Simulation summary

crystal; symmetry; case; expt.; method; remark; result
Cu₂YLiP₂; P3̄m1; -; -; HSE; doubtful: it includes the strain energy of another functional's geometry; ΔH_f -0.93 eV/atom
Al2NbVO8; Pmma; 2 + 2 superlattice; -; HSE; -; average bond length from Nb to its 4 closest atoms 1.836 Å
Ga₂Mn₂Se₅; -; isolated sheet; -; rVV10; "not the ground state; doubtful"; near-E_F spin polarization -0.49 %
CuMoNb₂; P4/mmm; -; -; GGA-PBEsol; -; density of states N(E) averaged over approximately E_F ± 0.4 eV 0.758 states/eV per atom
MgMoZrC; P6₃mc; -; -; PET-OMat-S (machine-learned potential); -; ΔH_f -0.22 eV/atom
AgCuPd₄Fe₂; P4/mmm; 1/1 superlattice; -; MACE-MPA-0 (machine-learned potential); -; V/N 14.6 Å³/atom
Al₂Co₂Sc; I4/mmm; -; -; revTPSS; -; density of states N(E) averaged over approximately E_F ± 0.4 eV 0.617 states/eV per atom
CaSrRb₂As₂; P4̄m2; -; -; SCAN; -; computed band-gap energy 1.51 eV
LaFI₂; -; isolated sheet, two monolayers stacked with a 180° twist, iodine above lanthanum; -; HSE06+D3; -; E_vac − E_VBM 7.15 eV
VGd₂AsO₈; Pmma; 2/2 superlattice; -; GGA-PBEsol; -; "ρ 5.825 g cm⁻³; mean nearest-neighbor separation 1.807 Å; length of lattice vector a 7.163 Å; lattice parameter b 7.163 Å; lattice constant c 6.316 Å; average bond length from V to its 4 closest atoms 1.709 Å"
CuLiSrO₂; P4̄m2; 2/2 superlattice; -; MACE-MPA-0 (machine-learned potential); -; ΔH_f -1.79 eV/atom
IrMo₃; Pm3̄n; -; -; HSE; -; V/N 15.1 Å³/atom
antiperovskite Y₃AlC; -; -; -; r²SCAN; -; V/N 23.4 Å³/atom
RhPtV₁₀; Pmmm; 1/1 superlattice; -; r2SCAN+SOC; -; computed band-gap energy 0.00 eV
Co₃PtZr₂Si₄; P4̄m2; -; -; r²SCAN; -; density of states N(E) averaged over approximately E_F ± 0.4 eV 0.455 states/eV per atom
Ca4Co3Ir3Pb2; R-3m; 1 + 1 superlattice; -; PBEsol+DMFT; -; "max. long-lived d moment (PM state) 0.758 μB; maximum short-time (τ = 0) d-shell moment 1.523 μB; mass enhancement m*/m 2.022"
NaNbO3; Pm-3m; -; NaNbO3 (Pbcm): formation enthalpy -1315.9 kJ/mol, or -2.7277 eV/atom (298 K); SevenNet-0 (machine-learned potential); -; ΔH_f -2.42 eV/atom
AgPdRhHf; Pmmm; -; -; GGA-PBEsol; -; "reflectance at 589 nm 59.71 %; real refractive index (589 nm) 5.798; extinction coefficient k at 589 nm 3.369; extinction coefficient k at 193 nm 2.027"
Co4Fe; R-3m; -; -; r²SCAN; -; "density of states N(E) averaged over approximately E_F ± 0.4 eV 0.718 states/eV per atom; near-E_F spin polarization -64.43 %; largest on-site spin moment 2.840 μB"
CuAgP2N4; I-4; 1 + 1 superlattice; -; rSCAN; doubtful: it includes the strain energy of another functional's geometry; ΔH_f -0.14 eV/atom
Nb₂Se₃; P2₁/m; -; -; GGA-PBEsol; -; ΔH_f -0.92 eV/atom
HfZrNi2Au2Al2; P3m1; 3 + 3 superlattice; -; r2SCAN-L; -; computed band-gap energy 0.00 eV
Mg4Ru2CuAg; P4/mmm; 1 + 1 superlattice; -; PET-OMAD-S (machine-learned potential); -; ΔH_f 0.00 eV/atom
AuPtTaMg; P4mm; 3/3 superlattice; -; TPSS; -; density of states N(E) averaged over approximately E_F ± 0.4 eV 0.483 states/eV per atom